Simulation summary

formula, space group, case, theory, calculated widest gap near the Fermi level [eV], calculated gap between filled and empty levels [eV]
lithium cadmium borate, P-6, "V_Cd× defect, simulation box of 36 atoms", TASK, 3.938, 0.000